Q: What does harmonic transition-state theory on rev-vdW-DF2 give for the dissociation of adsorbed CO into C and O adatoms on Ir(211) at an initial O coverage of 3.7 nm⁻² (simulation cell of 1.09 nm² in the surface plane) (remark: this method missed its lab check on clean surfaces' barriers)?
A: The log10 of the forward rate constant in s⁻¹ at 200 °C is -15.6, the log10 of the forward rate constant in s⁻¹ at 300 °C is -10.9, the log10 of the forward rate constant in s⁻¹ at 400 °C is -7.5, the log10 of the reverse rate constant in s⁻¹ at 300 °C, per site at unit coverages is 6.4 and the log10 of the reactive sticking coefficient at 300 °C, neglecting site blocking by the layer is -9.4.

Task: estimate the scalar-relativistic ωB97M-V result for an isolated pair of neutral O and V atoms (lowest electronic state found, relative to the separate atoms) (remark: not checked against measurements).
Answer: interatomic potential at 0.125 Å 9193.7 eV, interatomic potential at 0.15 Å 6716.6 eV, interatomic potential at 0.2 Å 3870.9 eV, interatomic potential at 0.25 Å 2401.3 eV, interatomic potential at 0.3 Å 1587.1 eV and interatomic potential at 0.35 Å 1107.3 eV

Task: estimate the PBEsol on HSE06 geometries result for Rh on the Ga site in IGZO (#10) (Ga/Zn order: rows, defect charge: +1, electron spin S: 1/2, approx. point group: Cs).
Answer: total net spin on gallium atoms 0.03 electrons, total net spin on indium atoms 0.00 electrons, total net spin on oxygen atoms 0.38 electrons, total net spin on rhodium atoms 0.57 electrons and total net spin on zinc atoms 0.02 electrons

Task: estimate the scalar-relativistic MP2 result for an isolated neutral He–Cd atom pair (lowest potential curve found, separated-atom asymptote set to zero) (remark: not checked against measurements).
Answer: interatomic potential at 0.7 Å 78.70 eV, interatomic potential at 0.8 Å 50.63 eV, interatomic potential at 0.9 Å 33.10 eV, interatomic potential at 1 Å 21.87 eV, interatomic potential at 1.1 Å 14.64 eV and interatomic potential at 1.2 Å 9.976 eV

Q: What does a mean-field microkinetic model on optB88-vdW//rev-vdW-DF2 (worse than guessing on published processes) give for thermal ALD of NiSi2 on Si-terminated NiSi2(111) from Ni(CH2CHCH2)2, then SiH3CH3 (doses: 10 Pa for 2 s then 100 Pa for 10 s, with 5 s purges) (remark: this model missed its lab check; growth from the precursor alone may be false; the model has no sink for the precursor's carbon, so any that stays limits growth; saturation is unsure, as dense layers rebuild the surface; unlimited, CVD-like growth from an endless supply of gas, off the film's composition, with solid C favoured)?
A: The net Ni growth per cycle at 400 °C is 420 atoms/nm² and the net Si growth per cycle at 400 °C is 14 atoms/nm².

Task: estimate the rev-vdW-DF2 result for adsorbed CH3CHNCH3 on Al/Ir-terminated IrAl(110) (remark: this method missed its lab check).
Answer: E_ads (negative if bound) -1.48 eV and formation energy E_f with respect to gaseous CH4, NH3 and H2 1.98 eV

Q: What does RPBE give for an Al-site vacancy in AlPt (#198) (remark: the same calculation in r2SCAN missed its lab check on diffusion in compounds)?
A: The defect formation energy (effective), E_f^eff, for the on-stoichiometry crystal at 300 °C is 1.47 eV.

Q: What does optB88-vdW//rev-vdW-DF2 give for the CH4 adsorbate on Mo(111) (remark: the same calculation in rev-vdW-DF2 missed its lab check)?
A: The E_ads (negative if bound) is -0.20 eV.